Calculated properties

crystal  space group  method  E_form [eV per atom]
PbGe7  Amm2  DFT (PBE)  0.1